Computed values

1. amorphous mixed oxide of indium, gallium and zinc in the atomic proportions 1:1:2, O atom (bonded to 1 In, 1 Ga and 2 Zn; 3.56 Å from the defect) at an O vacancy holding two H (charge +2; as one H on metal and a hydroxyl; the missing O was bonded to 2 In and 2 Zn; nearest metals In at 2.0 Å, Zn at 2.5 Å, In at 2.8 Å, Zn at 3.1 Å and Zn at 3.5 Å): r2SCAN meta-GGA (remark: such values missed their lab check; a learned potential made the glass) NQCC C_Q for ¹⁷O -2.09 MHz, asymmetry ηQ of the quadrupole coupling tensor 0.84
2. amorphous Ga2O3, O atom (bonded to 3 Ga; 2.68 Å from the defect) (the higher in coupling of 2 such) at an O vacancy holding one H (charge -1; as H on metal; the missing O was bonded to 3 Ga; nearest metals Ga at 1.1 Å, Ga at 1.6 Å, Ga at 2.5 Å, Ga at 3.1 Å and Ga at 3.4 Å): r2SCAN meta-GGA (remark: such values missed their lab check; a learned potential made the glass; metals trap two of the electrons, and in HSE06 such forms are almost never as stable as charge +1) NQCC C_Q for ¹⁷O 5.36 MHz, asymmetry ηQ of the quadrupole coupling tensor 0.59
3. amorphous mixed oxide of indium, gallium and zinc in the atomic proportions 2:2:1, O atom (of a hydroxyl; neighbours Zn at 1.99 Å (which has 4 O), In at 2.15 Å (6 O); H at 0.986 Å; 0.99 Å from the defect) at interstitial H (charge +1; as a hydroxyl; nearest metals Zn at 2.3 Å, Zn at 2.5 Å, In at 2.7 Å, Ga at 2.9 Å and Ga at 3.0 Å): HSE06 on r2SCAN geometries (remark: such values missed their lab check; a learned potential made the glass; includes a lasting rearrangement of the glass) NQCC C_Q for ¹⁷O -5.18 MHz, asymmetry ηQ of the quadrupole coupling tensor 0.40
4. amorphous mixed oxide of indium, gallium and zinc in the atomic proportions 10:1:1, O atom (bonded to 3 In; 2.55 Å from the defect) at an O vacancy (charge +2; the missing O was bonded to 3 In; nearest metals In at 2.3 Å, In at 2.3 Å, In at 2.5 Å, In at 3.1 Å and In at 3.2 Å): HSE06 on r2SCAN geometries (remark: such values missed their lab check; a learned potential made the glass) NQCC C_Q for ¹⁷O 5.14 MHz
5. amorphous InGaZnO4 of low density (5.24 g/cm³), O atom (bonded to 1 In, 2 Ga and 1 Zn; to 2 Ga and 1 Zn without the defect; 2.51 Å from the defect) at interstitial H (charge -1; as H on metal; nearest metals Ga at 1.6 Å, Zn at 2.4 Å, Zn at 2.4 Å, Zn at 2.8 Å and In at 3.0 Å): r2SCAN meta-GGA (remark: such values missed their lab check; a learned potential made the glass; usually not the lowest form at this charge; the sign means little, as η is near 1) NQCC C_Q for ¹⁷O -2.76 MHz, asymmetry ηQ of the quadrupole coupling tensor 0.92
6. amorphous mixed oxide of indium, gallium and zinc in the atomic proportions 4:1:1, O atom (bonded to 4 In at 2.11 to 2.63 Å), quenched, defect-free, sample ID 4: HSE06 on r2SCAN geometries (remark: such values missed their lab check; a learned potential made the glass) NQCC C_Q for ¹⁷O -3.50 MHz
7. amorphous mixed oxide of indium, gallium and zinc in the atomic proportions 2:1:1, O atom (bonded to 3 In and 1 Zn at 1.99 to 2.34 Å), quenched, defect-free, sample ID 7: r2SCAN with semicore states (remark: such values missed their lab check; a learned potential made the glass) NQCC C_Q for ¹⁷O 3.37 MHz
8. amorphous mixed oxide of indium, gallium and zinc in the atomic proportions 3:1:2, O atom (bonded to 1 In and 2 Ga; 2.87 Å from the defect) at an O vacancy holding two H (charge 0; as two H on metals; the missing O was bonded to 2 In, 1 Ga and 1 Zn; nearest metals In at 2.1 Å, In at 2.1 Å, Ga at 2.3 Å, Zn at 2.8 Å and Ga at 3.3 Å): LAK on r2SCAN geometries (remark: such values missed their lab check; a learned potential made the glass; includes a lasting rearrangement of the glass) NQCC C_Q for ¹⁷O 4.24 MHz